Task: estimate the DFT (LDA) result for Pb2SrS3 (Immm, no. 71).
Answer: electron effective mass m* 0.23 m_e

Q: What does r²SCAN+D3(BJ) give for N4S5 (P21, no. 4) (remark: doubtful)?
A: The electron effective mass m* is 1.51 m_e.

Task: estimate the PBEsol+D4 result for RbKMgH4 (I4mm, no. 107).
Answer: electron effective mass m* 0.44 m_e

Task: estimate the DFT-PBEsol result for BeAg2SnSe4 (I-4, no. 82).
Answer: electron effective mass m* 0.06 m_e

Q: What does DFT (r2SCAN) give for InAl4P4As (R3m, no. 160)?
A: The electron effective mass m* is 0.34 m_e.

Task: estimate the TASK result for Na2CdSnO4 (I-4).
Answer: electron effective mass m* 0.45 m_e

Q: What does DFT (r2SCAN) give for NaCa2InBr6 (R3)?
A: The electron effective mass m* is 0.83 m_e.

Q: What does DFT (r2SCAN) give for SnPbGeTe3 (Cc, no. 9)?
A: The electron effective mass m* is 0.22 m_e.

Q: What does r²SCAN+D3(BJ)-ATM give for Ca3ZnO4 (Cmmm, no. 65)?
A: The electron effective mass m* is 0.37 m_e.

Q: What does DFT-PBEsol give for MgZn2WN4 (I-42m, no. 121)?
A: The electron effective mass m* is 0.60 m_e.

Q: What does MGGAC give for ScPS2 (Cm, no. 8)?
A: The electron effective mass m* is 0.53 m_e.

Q: What does MS-B86bl give for Rb2SrMgBi2 (P-4m2)?
A: The electron effective mass m* is 0.11 m_e.

Q: What does DFT (LDA) give for CsRbTe2 (Pmc21, no. 26) (remark: doubtful: it relaxed to a cell whose proportions differ from the given one's by over 8%)?
A: The electron effective mass m* is 0.49 m_e.

Q: What does WC give for InAl3PSb3 (Pmm2, no. 25)?
A: The electron effective mass m* is 0.09 m_e.

Q: What does DFT (r2SCAN) give for Rb4K2Au4BrCl (Imm2, no. 44)?
A: The electron effective mass m* is 0.38 m_e.

Q: What does TM give for BeHg3S4 (P-43m, no. 215)?
A: The electron effective mass m* is 0.10 m_e.